Calculated properties

Compound, Symmetry, System, Method, Remark, Result
CuHg3Co4S8, R-3m, -, r2SCAN, -, density 6.814 g/cm³; mean distance to the nearest neighbour 2.278 Å; lattice constant a 6.772 Å; lattice constant c 21.31 Å; mean distance from Hg to its 2 nearest neighbours 2.476 Å; mean distance from Cu to its 2 nearest neighbours 2.249 Å
MgLaPd₂Al (100) surface, P4/nmm, 12.8 Å film, SevenNet-0 (machine-learned potential), -, surface energy 0.82 J/m²
Ti2TaRu6Al3, P-3m1, -, PBEsol, without LO-TO splitting, top optical phonon 327 cm⁻¹
LaRu (112̄0) surface, P6₃/mmc, 9.7 Å film, HISS, -, calculated band gap 0.00 eV
Ta2Nb9, C2/m, "(001) surface, 18.6 Å film", HSEsol, -, calculated band gap 0.00 eV
AgCu₄, P4/mmm, -, PBEsol, -, density of states within about 0.2 eV of the Fermi level 0.305 states/eV per atom
Sc₂IrO₆, P4₂/mnm, "substitutional ytterbium on the scandium site, 1 in 8", PBEsol, -, substitution energy 1.30 eV
InSbTe4, C2/m, "(010) surface, 6.5 Å film", HSE06, -, calculated band gap 0.45 eV
Sr₂Pd₂Zn₃ (110) surface, C2/m, 11.4 Å film, HSE06, -, density of states within about 0.2 eV of the Fermi level 0.397 states/eV per atom
PbSnSTe, Cm, "(010) surface, 8.6 Å film", r2SCAN, -, electron affinity 3.61 eV
Zn₆S₃Se₂Te, Cm, "neutral tellurium on the sulfur site (site 1 of 3), 36-atom cell", GAM, -, calculated widest gap near the Fermi level 1.319 eV; calculated gap between filled and empty levels 1.319 eV
B2 ScPt, Pm-3m, "(110) surface, 6.9 Å film", r2SCAN, -, surface energy 1.28 J/m²
HfTiNbSn, P4mm, -, r2SCAN, -, density of states within about 0.2 eV of the Fermi level 0.645 states/eV per atom; mean Fermi velocity 3.966 10⁵ m/s
DyTlSe₂ (112̄0) surface, R3̄m, 4.1 Å film, PBEsol, -, density of states within about 0.2 eV of the Fermi level 1.789 states/eV per atom; spin polarisation near the Fermi level -98.38 %; largest spin moment on one atom 4.799 μB
barium iridium trioxide (BaIrO₃), P6₃mc, "(112̄0) facet, 11.4 Å film", HISS, doubtful: it includes the strain energy of another functional's geometry, surface energy 0.68 J/m²
ZrNb3N4, P-6m2, "(11-20) surface, 4.5 Å film", r2SCAN, -, mean distance to the nearest neighbour 2.037 Å; distance between the film's outermost nuclei 3.017 Å; shortest distance between two atoms 1.978 Å
Ca₃Au₆Si₅Ge, Fmm2, -, PET-OMat-S (machine-learned potential), -, energy of formation -0.49 eV per atom
orthorhombic barium silicide, -, "substitutional chlorine on the silicon site (site 1 of 3), 6.25% Cl", LDA, doubtful, net spin moment of the cell 0.335 μB; largest spin moment on one atom 0.024 μB
Mg3HgZn2Te6, P3m1, "neutral Zn vacancy (site 2 of 2), 36-atom cell, from the pure elements", r2SCAN, -, defect formation energy 2.92 eV
ordered SrNi₂Si₀.₅Ge₀.₅, P2₁/m, -, r2SCAN, -, mean distance from Si to its 6 nearest neighbours 2.328 Å
PtCoCu₂, I4̄m2, -, HSE06, -, density of states within about 0.4 eV of the Fermi level 0.266 states/eV per atom; spin polarisation near the Fermi level -22.24 %; largest spin moment on one atom 2.491 μB
AgCu2, I4/mmm, -, PBEsol, -, density of states within about 0.4 eV of the Fermi level 0.288 states/eV per atom
hafnium germanate (HfGeO₄), I4₁/amd, -, PBEsol, -, elastic Debye temperature 513.0 K
Ta6Nb2CN3, P2/m, "Sb substituting for Nb, 1 in 4", r²SCAN+SOC, -, density of states within about 0.4 eV of the Fermi level 0.443 states/eV per atom
Hf₂WIrO₈, Cmmm, -, vdW-DF-cx, doubtful, largest spin moment on one atom 0.139 μB
ZrPd2Si2, Cmc21, "(010) surface, 11.2 Å film", r2SCAN, -, work function 4.34 eV
AgAl₅, P4/mmm, "substitutional gallium on the aluminum site (site 1 of 3), 1 in 20", LDA, -, density of states within about 0.4 eV of the Fermi level 0.364 states/eV per atom
Ir₂CoZn, R3m, -, PBEsol, -, density of states within about 0.2 eV of the Fermi level 0.861 states/eV per atom; mean Fermi velocity 3.398 10⁵ m/s; spin polarisation near the Fermi level -21.79 %; largest spin moment on one atom 1.701 μB
Li₂SrSe₂, P3̄m1, "neutral strontium interstitial, 30-atom cell", SOGGA, doubtful, net spin moment of the cell 0.253 μB; largest spin moment on one atom 0.019 μB
Ba₂CuO₃, Immm, "substitutional titanium on the barium site, 1 in 10", PBEsol, doubtful: two programs disagree under PBEsol, substitution energy -0.47 eV
ordered Sn₀.₁₂₅Ge₀.₆₂₅Si₀.₂₅, I4̄, "substitutional antimony on the tin site, 1 in 5", r2SCAN, -, substitution energy 0.78 eV
Zr₃RhCo₂Ga₃, P6̄2m, -, HSE06, doubtful: it includes the strain energy of another functional's geometry, energy of formation -0.61 eV per atom